Calculated properties

Formula & Symmetry & System & Functional & Remark & Result \\
\hline
InAl$_{3}$As$_{3}$Bi & Cm, No. 8 & - & PBEsol+D3 & - & calculated VBM–CBM gap 0.00 eV \\
CaFeB & P4/nmm & neutral Ca vacancy, 24-atom cell, from the pure elements & SCAN+rVV10 & doubtful: it includes the strain energy of another functional's geometry & ΔE$_{f}$ 2.25 eV \\
LaH$_{2}$Cl & - & neutral H monovacancy (6-fold site) in a sheet, simulation box of 72 atoms & DFT-r2SCAN & - & thickness d from the bottommost to the topmost atom 7.117 Å; avg. 1NN radial relaxation around the defect (+ outward, − inward) -0.023 Å; maximum atomic displacement in the host lattice 0.060 Å \\
Sr$_{3}$Mg$_{3}$CdLa & I4mm, No. 107 & - & PET-MAD-S 1.6 (machine-learned potential) & - & polycrystalline shear wave velocity 1.970 km/s; Debye temperature derived from elastic moduli 200.2 K \\
Rb$_{2}$MnBr$_{4}$ & I4/mmm, No. 139 & Sr substituting for Rb, site fraction 1/8 & DFT-r2SCAN & - & substitutional energy 0.68 eV \\
Pb3SnSe4 & P4/mmm & (110) surface, 6.1 Å film & DFT-HSE06 & - & calculated VBM–CBM gap 1.70 eV \\
In$_{2}$SSe$_{2}$ & C2/m, No. 12 & two-dimensional crystal, 1L & r²SCAN+rVV10 & - & valence band maximum below the vacuum level 6.46 eV \\
chalcopyrite AgInSe2 & I-42d & (110) surface, 8.6 Å film & DFT (LDA) & - & electron affinity (EA) 4.76 eV \\
YPtAg & Cmcm, No. 63 & (010) facet, film 4.8 angstroms in thickness & DFT-HSE06 & - & WF 2.58 eV \\
Ca3PdAl3Ge2 & P31m & Si substituting for Ge, 1 in 6 & vdW-DF-cx & doubtful: it includes the strain energy of another functional's geometry & substitutional energy 0.32 eV \\
La$_{2}$Cu$_{4}$Ga$_{3}$Sn & C222, No. 21 & Si substituting for Ga (5-fold site), site fraction 1/9 & DFT-PBEsol & - & substitutional energy -0.62 eV \\
high-pressure clinoenstatite (MgSiO3) & C2/c & Fe substituting for Si, 12.5% Fe & PBEsol+SOC & - & total spin magnetic moment of the cell 3.998 μB; maximum atom-resolved spin moment 3.040 μB; largest absolute orbital contribution to an atom's magnetic moment 0.006 μB \\
K$_{2}$ScTlBr$_{6}$ & R3, No. 146 & neutral Br monovacancy (site 2 of 2), simulation box of 30 atoms & r²SCAN+D3(BJ)-ATM & - & calculated electronic gap between occupied and empty levels 0.000 eV \\
Hf$_{5}$CoZn$_{4}$ & P4/mmm, No. 123 & (110) facet, film 9.1 angstroms in thickness & DFT (LDA) & - & density of states N(E) averaged over approximately E$_{F}$ ± 0.2 eV 0.952 states/eV per atom \\
BaLaAu$_{4}$ & I$\bar{4}$m2, No. 119 & - & r²SCAN+SOC & doubtful: it includes the strain energy of another functional's geometry & formation energy -0.78 eV/atom \\
FrVTe2 & C2/c & (001) surface, 8.5 Å film & DFT-PBEsol & - & γ$_{surf}$ 0.44 J/m^2 \\